1. HfO2 (Pca21), Zr on Hf's site next to a vacancy of Hf: DFT (r2SCAN) (remark: the host may rearrange around Zr_Hf–v_Hf(-1); Zr_Hf–v_Hf can rearrange into a lower defect; the host may rearrange around v_Hf(-1); v_Hf can rearrange into a lower defect) pair binding energy (positive means attraction) for (Zr_Hf–V_Hf)¹⁻ from Zr_Hf⁰ + V_Hf¹⁻ 0.04 eV
2. ordered Hf₀.₅Zr₀.₅O₂ (Pc), F_O-Y_Hf pair, ordered alloy: hybrid DFT (HSE06) pair binding energy (positive means attraction) for (F_O–Y_Hf)¹⁺ from F_O¹⁺ + Y_Hf⁰ 0.21 eV, pair binding energy (positive means attraction) for (F_O–Y_Hf)⁰ from F_O¹⁺ + Y_Hf¹⁻ 0.38 eV, pair binding energy (positive means attraction) for (F_O–Y_Hf)²⁻ from F_O¹⁻ + Y_Hf¹⁻ 0.26 eV
3. alpha-quartz silica (P3₂21), As_Si-N_O pair: DFT (r2SCAN) (remark: the host may rearrange around As_Si–N_O(-2)) pair binding energy (positive means attraction) for (As_Si–N_O)²⁻ from As_Si¹⁻ + N_O¹⁻ -0.46 eV
4. beta-gallium(III) oxide, In_Ga-V_Ga pair: DFT (r2SCAN) (remark: In_Ga–v_Ga(-3) may not be converged; In_Ga–v_Ga can rearrange into a lower defect; v_Ga can rearrange into a lower defect) pair binding energy (positive means attraction) for (In_Ga–V_Ga)³⁻ from In_Ga⁰ + V_Ga³⁻ 0.01 eV